First-principles data

When Ti3WO8 (space group Immm) is calculated with DFT-r2SCAN, the average DOS within approximately ±0.4 eV of the Fermi level is 0.389 states/eV per atom, the spin polarization P close to the Fermi level is 57.03 % and the largest single-site spin moment (m_max) is 0.589 Bohr magnetons.

When TiSi4TaC6 (space group P3m1) (+2.4% biaxial strain parallel to (10-10)) is calculated with DFT-PBEsol (remark: doubtful: the average over energy may be far from the value at the Fermi level itself, and can even change the other way), the average DOS within approximately ±0.4 eV of the Fermi level is 0.189 states/eV per atom.

We ran r2SCAN+SOC on CaMo2O5 (space group P21/m) (-1.5% biaxial strain parallel to (100)) and found that its average DOS within approximately ±0.4 eV of the Fermi level is 0.394 states/eV per atom.

We ran DFT-r2SCAN on In5AlP4Bi2 (space group P3m1) and found that its average DOS within approximately ±0.4 eV of the Fermi level is 0.138 states/eV per atom.

When NbIr2 (space group I41/amd) is calculated with DFT-r2SCAN, the average DOS within approximately ±0.4 eV of the Fermi level is 1.151 states/eV per atom and the highest phonon frequency at q = 0 for the cell used in the calculation is 285.1 cm-1.

When manganese (Mn) (space group Pm-3n) is calculated with PBEsol+SOC, the average DOS within approximately ±0.4 eV of the Fermi level is 1.665 states/eV per atom.

We ran HSEsol on YCuO3 (space group R-3c) and found that its average DOS within approximately ±0.4 eV of the Fermi level is 0.173 states/eV per atom and its highest phonon frequency at q = 0 for the cell used in the calculation is 653.1 cm-1.

When RhTeS2 (space group C2/m) is calculated with DFT-HSE06, the average DOS within approximately ±0.4 eV of the Fermi level is 0.235 states/eV per atom.